With B2GP-PLYP-D3(BJ)//ωB97X-D3(BJ), we obtain for gaseous Pt(C2Me2)(CO)2 (name: (2-butyne)dicarbonylplatinum) (remark: not checked against measurements; more diffuse functions might bind the anion more; the ion is at best metastable) an electron affinity (adiabatic) of 0.06 eV and an E(neutral) − E(anion) at the anion's equilibrium geometry of 0.09 eV.

With r²SCAN-D4//ωB97X-D3(BJ), we obtain for gaseous FeH2 (name: iron dihydride) an electron affinity (adiabatic) of 1.26 eV.

With ωB97M-V//ωB97X-D3(BJ), we obtain for gaseous TaO(NH2) (name: amidooxotantalum) (remark: not checked against measurements; spin-contaminated; lacks much of the ion's spin-orbit lowering) an electron affinity (adiabatic) of 1.00 eV.

With ωB97M-V//ωB97X-D3(BJ), we obtain for gaseous TiH(vinyl)2 (name: hydridodivinyltitanium) (remark: not checked against measurements) an adiabatic electron affinity including structural rearrangement of the anion of 0.64 eV.

With ωB97M-V//ωB97X-D3(BJ), we obtain for gaseous TiCl3(py) (name: trichloro(pyridine)titanium) (remark: not checked against measurements) an electron affinity (adiabatic) of 1.53 eV.

With CCSD(T)//ωB97X-D3(BJ), we obtain for gaseous MoO (name: molybdenum monoxide) (remark: a ground state's spin is unsure) an electron affinity (adiabatic) of 1.24 eV.

With r²SCAN-D4//ωB97X-D3(BJ), we obtain for gaseous S(NEtMe)2 (name: bis(ethylmethylamido)sulfur) (remark: not checked against measurements; the ion is at best metastable) an adiabatic EA (anion relaxes to weakly associated fragments) of -0.12 eV and a VDE (anion optimizes to a loose complex of fragments) of 1.92 eV.

Calculations on gaseous BMe2(SiMe3) (name: dimethyl(trimethylsilyl)borane) with r²SCAN-D4//ωB97X-D3(BJ) (remark: not checked against measurements; more diffuse functions might bind the anion more; the ion is at best metastable) yield an electron affinity (adiabatic) of 0.10 eV and an E(neutral) − E(anion) at the anion's equilibrium geometry of 0.41 eV.